Computed values

| formula | symmetry | system | functional | remark | result |
|---|---|---|---|---|---|
| Si-C bond breaking by acid hydrolysis (H<sub>3</sub>O⁺, aqueous) in the SiF<sub>3</sub>-CH<sub>3</sub> cluster model of a low-dielectric-constant organosilicate | - | associative pathway, 4 additional explicit waters, etchant concentration 1 mol/L | LC-ωPBE-D3(BJ)/SMD//B3LYP-D4 | this method missed its lab check; probably too high, as the hydronium must stay beside the bond | ΔG‡ at 25 °C (maximum rise in G from the reactants or any prior minimum) 168.0 kJ mol⁻¹; per-bond log10 TST rate (rate in s⁻¹) for 1 M etchant at T = 25 °C -16.6 |
| diamond cubic Si | Fd-3m | germanium interstitial, charge +1, spin 1/2, about C3v symmetry, nucleus: Si with 4 Si at 2.36 Å, 6.75 Å from the atom with the most spin | HSE06 | this charge is never the stable one; probably depends on the cell's size; the isotropic part lacks core polarization | eigenvalue of A(²⁹Si) closest to zero -11.5 MHz; median-magnitude eigenvalue of A(²⁹Si) -11.5 MHz; largest-magnitude principal value of the ²⁹Si hyperfine tensor -12.7 MHz |
| clean C(100)-(2×1) surface of diamond, with symmetric dimers, after uptake of 15.8 O atoms/nm² | - | A = 1.01 nm² per surface cell | HSE06//r²SCAN+rVV10 | a rebuilt layer, which a real surface needn't reach; r2SCAN+rVV10 missed its lab check on level shifts; r2SCAN+rVV10's magnetism here may be an artefact | E<sub>VBM</sub> − E<sub>vac</sub> of the slab -9.67 eV; conduction band edge position of the slab vs. vacuum -6.34 eV |
| the gas-phase dissociative ionization e⁻ + YH2(NH2) → YH(NH2)⁺ + H + 2 e⁻ | - | - | CCSD(T)//ωB97X-D3(BJ) | not checked against measurements | thermochemical threshold at 0 K 8.88 eV |
| clean Rh(111) | - | surface Rh atom (bonded to 9 Rh, and to O of the adsorbate; 0.1 Å above the adsorbate-free surface's top heavy atom) beside intact adsorbed AlMe2(OiPr), coverage = 1.01/nm2 | r²SCAN ΔSCF on r²SCAN+rVV10 geometries | its lab check passed, but had no case like this; partly dissociated, with a bond stretched by over 18%; at best metastable, as a reacted form is lower | Fermi-referenced Rh 3d5/2 XPS binding energy calibrated to a single measured peak 307.18 eV; binding energy offset of the rhodium 3d5/2 photoemission peak from the substrate's own peak -0.04 eV; initial-state contribution to the Rh 3d5/2 core-level shift relative to the substrate peak -0.13 eV; final-state contribution to the Rh 3d5/2 core-level shift relative to the substrate peak 0.09 eV |
| platinum silicide PtSi | Pnma | free-standing (010) nanofilm (thickness 0.54 nm), conduction along [100] at 300 K, 3 atomic planes thick | PBEsol on rescaled r²SCAN geometries | not checked against measurements | ballistic conductance per unit width for a Fermi level shift of -0.2 eV 4.71 G₀/nm; ballistic conductance per unit width for a Fermi level shift of -0.1 eV 4.06 G₀/nm; ballistic conductance per unit width for a Fermi level shift of +0.1 eV 3.53 G₀/nm; ballistic conductance per unit width for a Fermi level shift of +0.2 eV 3.68 G₀/nm |
| cyclo[CCCHCHCHCH] adsorbed on Ru(10-15) | - | - | optB88-vdW//rev-vdW-DF2 | the same calculation in rev-vdW-DF2 missed its lab check | E<sub>form</sub> using CH<sub>4</sub> gas and H<sub>2</sub> gas as references 5.07 eV |
| solution-phase equilibrium [TeF<sub>6</sub>(OH)]⁻ ⇄ [TeOF<sub>6</sub>]²⁻ + H⁺ (solvent: water) | - | - | r²SCAN-D4/SMD//B3LYP-D4 with no outer waters and a literature proton hydration energy | the same calculation in ωB97M-V/SMD missed its lab check; the method's mean absolute error on like measurements is 4.0 log units | pKa (25 °C) 3.4 |
| gaseous TaH2 | - | name: tantalum dihydride | r²SCAN-D4//ωB97X-D3(BJ) | not checked against measurements; a ground state's spin is unsure | IE_v 7.59 eV; adiabatic ionization energy (AIE) 7.48 eV; AEA 0.77 eV |
| AlCl3 on O-precovered Mo(110) (half monolayer, threefold hollows, 2×1 periodicity) | - | undissociated, 0.89 molecules/nm² | r²SCAN+rVV10 | not checked against measurements; at best metastable, as a reacted form is lower in r2SCAN+rVV10 | E<sub>ad</sub> referenced to 0.5 Al<sub>2</sub>Cl<sub>6</sub> -1.50 eV |
| the gas-phase reaction GeH3(vinyl) → GeH4 + C2H2 | - | - | transition-state theory on ωB97M-V//PBE0-D3(BJ) | not checked against measurements | lg(k∞/s⁻¹) at T = 200 °C -28.3; lg(k∞/s⁻¹) at T = 300 °C -20.9; lg(k∞/s⁻¹) at T = 400 °C -15.7 |
| Gd,Si-codoped polar orthorhombic (Pca2_1) HfO<sub>2</sub> with Gd on 6.25% and Si on 3.12% of the cation sites and compensating vacancies on 1.56% of the O sites | - | no applied stress, random alloy modelled by one Hf<sub>29</sub>Gd<sub>2</sub>SiO<sub>63</sub> SQS, single-domain, axis convention: 1 the longest axis, 3 parallel to P on the fluorite-referenced branch | HSE06 | not checked against measurements | piezoelectric stress coefficient e<sub>33</sub> -0.86 C/m²; piezoelectric stress coefficient e<sub>31</sub> -1.17 C/m²; piezoelectric stress coefficient e<sub>32</sub> -0.98 C/m²; piezoelectric stress coefficient e<sub>15</sub> -0.08 C/m²; piezoelectric stress coefficient e<sub>24</sub> 0.58 C/m² |
| Al(OH)<sub>2</sub>(H<sub>2</sub>O)-NHAl(OH)<sub>2</sub>(H<sub>2</sub>O)(aq) | - | before any attack on the bond shown by the dash, its lowest tautomer has a proton moved | ωB97M-V/SMD//B3LYP-D4 | - | WBI of the Al–N bond to the leaving group 0.43; central Al atomic charge (IAO) 1.55 e; partial charge on the leaving nitrogen from intrinsic atomic orbital analysis -1.07 e; highest occupied MO energy -10.821 eV; LUMO eigenvalue (state may have diffuse character) 0.446 eV |
| HfO2/SiO2 on Si(001) | - | Si atom (bonded to 3 Si at 2.35 to 2.42 Å; 0.0 Å from the defect's centre; 0.4 Å into the Si from the Si/SiO2 interface at the channel's lower face) at a Si dangling bond (backed by three Si) (charge -1; 0.4 Å into the Si from the Si/SiO2 interface at the channel's lower face) in a stack | r²SCAN ΔSCF on HSE06 geometries | atoms' shifts narrowly missed their lab check; one small model of the interface; the frozen core made Si's shifts 12% too large in test molecules | Si 2p core-level shift relative to the mean binding energy inside defect-free Si -1.38 eV |
| amorphous InGaZnO4 (cooled at 3 K/ps) | - | O atom (of a hydroxyl; neighbours In at 2.19 Å (which has 6 O), In at 2.20 Å (5 O), In at 2.29 Å (5 O); H at 0.997 Å; 1.0 Å from the defect) at interstitial H (charge +1; as a hydroxyl; nearest metals In at 2.5 Å, In at 2.7 Å, In at 2.7 Å, Zn at 2.7 Å and Ga at 2.7 Å) | r²SCAN ΔSCF | a learned potential made the glass; without the cell's charged background, about 0.2 eV higher per unit of positive charge | O 1s core-level binding energy shift relative to the O average in the defect-free film 1.60 eV |
| SiCl2 adsorbed on bare Ir(111) | - | coverage 0.98 per nm², intact | vdW-DF2 | at best metastable, as a reacted form is lower in r2SCAN+rVV10 | shortest bond from adsorbate Si to surface Ir 2.39 Å |